We ran PET-OMat-S (machine-learned potential) on CaZrNi4Ge4 in C2/m and found that its formation energy is -0.5 eV per atom.

We ran Stillinger-Weber (force field) on ordered Cd0.5Zn0.5S in P3m1 and found that its volume is 22 Å³ per atom.

We ran r²SCAN on InGa2Al2As5 in Cm (-2% biaxial strain in the (001) plane) and found that its mean electron effective mass is 0.09 electron masses.

When Ca2FeTaO6 in P4/mmm is calculated with PET-OMat-S (machine-learned potential) (remark: without LO-TO splitting), the highest zone-center phonon frequency is 779 cm⁻¹.

When Mg2GeO4 (magnesium orthogermanate) in P-3m1 (-1.6% axial strain in the [11-20] direction) is calculated with r²SCAN, the mean electron effective mass is 0.40 electron masses.

We ran B3PW91 on Cu2S in Pn-3m (+3% biaxial strain in the (001) plane, other dimensions held) and found that its calculated smallest direct gap is 2.860 eV. Measurements on Cu2S (γ (chalcocite), P21/c) find a smallest direct gap of 1.7 eV (film, 300 K, transmission and reflection).

When Ag2SnCl6 in P4/mnc is calculated with rSCAN, the hole mass (harmonic mean over directions) is 2.513 m_e.

We ran PBEsol on ordered Sn0.5Si0.5O2 in Cmmm (same cell size and shape as GeSiO4) and found that its mean distance to the nearest neighbour is 1.755 Å and its mean distance from the Sn site to its 6 nearest neighbours is 1.949 Å.